a film of WB on c-BN(110) was studied in DFT-r2SCAN, where its interfacial energy γ equals 4.20 J/m². TiN on BP(001) was studied in DFT-r2SCAN, where its interfacial energy γ equals 2.19 J/m². Within DFT-r2SCAN, a film of RhSb on AlN(10-10) is found to have an interfacial energy γ of 2.41 J/m². Within DFT-r2SCAN, a film of TaPd₃ on ZnO(0001) is found to have an interfacial energy γ of 0.47 J/m². a film of Au₂Bi on diamond(100) was studied in DFT-r2SCAN, where its interfacial energy γ equals 4.73 J/m². a film of VIr on H-terminated diamond(111) was studied in DFT-r2SCAN, where its interfacial energy γ equals 1.77 J/m². Rh2Sn on β-Ga2O3(100) was studied in DFT-r2SCAN, where its interfacial energy γ equals 1.53 J/m². a film of ScSi on Si(111), with B segregation was studied in DFT-r2SCAN, where its interfacial energy γ equals 1.10 J/m².